Simulation summary

gas-phase reaction TeMe(NHtBu) → TeMe + NHtBu by r2SCAN-D4//PBE0-D3(BJ) (remark: not checked against measurements; spin-orbit coupling is treated only roughly) -> bond-breaking enthalpy at 298 K 181.9 kJ mol⁻¹
gas-phase reaction MgCpF → MgCp + F by r2SCAN-D4//PBE0-D3(BJ) (remark: not checked against measurements) -> bond-breaking enthalpy at 298 K 579.6 kJ mol⁻¹
gas-phase reaction BI → B + I by ωB97M-V//PBE0-D3(BJ) (remark: not checked against measurements) -> bond-breaking enthalpy at 298 K 322.2 kJ mol⁻¹, Gibbs free energy of reaction at 298 K and 1 bar 292 kJ mol⁻¹, Gibbs free energy of reaction at 500 K and 1 bar 271 kJ mol⁻¹, Gibbs free energy of reaction at 700 K and 1 bar 250 kJ mol⁻¹
gas-phase reaction InCl2(OAc) → InCl2 + OAc by r2SCAN-D4//PBE0-D3(BJ) (remark: not checked against measurements) -> bond-breaking enthalpy at 298 K 358.3 kJ mol⁻¹
the gas-phase reaction In(SiH3)Cl2 → InCl2 + SiH3 by ωB97M(2)//PBE0-D3(BJ) (remark: not checked against measurements) -> bond-breaking enthalpy at 298 K 261.2 kJ mol⁻¹
the gas-phase reaction NiCl2(AsH3) → NiCl2 + AsH3 by ωB97M(2)//PBE0-D3(BJ) (remark: this method missed its lab check) -> bond-breaking enthalpy at 298 K 70.3 kJ mol⁻¹
gas-phase reaction ZrH(OMe)3 → ZrH(OMe)2 + OMe by ωB97M(2)//PBE0-D3(BJ) (remark: not checked against measurements) -> bond-breaking enthalpy at 298 K 498.7 kJ mol⁻¹
gas-phase reaction Cr(C2Me2)(CO)5 → Cr(C2Me2)(CO)4 + CO, C2Me2: 2-butyne by CCSD(T)//PBE0-D3(BJ) (remark: the program warned about an electronic state) -> bond-breaking enthalpy at 298 K 64.1 kJ mol⁻¹
gas-phase reaction Cu(hfac)(NCMe) → Cu(hfac) + MeCN, NCMe: acetonitrile, hfac: hexafluoroacetylacetonato by CCSD(T)//PBE0-D3(BJ) -> bond-breaking enthalpy at 298 K 136.7 kJ mol⁻¹
gas-phase reaction LaCp2(CF3) → LaCp2 + CF3 by r2SCAN-D4//PBE0-D3(BJ) (remark: not checked against measurements) -> bond-breaking enthalpy at 298 K 314.9 kJ mol⁻¹
gas-phase reaction In(thd)3 → In(thd)2 + thd, thd: 2,2,6,6-tetramethyl-3,5-heptanedionato by PBE0-D3(BJ) (remark: not checked against measurements) -> bond-breaking enthalpy at 298 K 376.9 kJ mol⁻¹, reaction entropy at 298 K and 1 bar 258 J/(mol K)
the gas-phase reaction Si(NHEt)(NMe2)3 → Si(NMe2)3 + NHEt by PBE0-D3(BJ) (remark: not checked against measurements) -> bond-breaking enthalpy at 298 K 416.5 kJ mol⁻¹, reaction entropy at 298 K and 1 bar 213 J/(mol K)